DFT results

ordered HgS0.5Se0.5 in R-3m, no. 166
functional: PET-OMat-S (machine-learned potential)
lowest zone-centre optic mode frequency (negative when imaginary): -116.4 cm-1

Pt5InPb in P4/mmm, no. 123
functional: PBE
lowest zone-centre optic mode frequency (negative when imaginary): 59.29 cm-1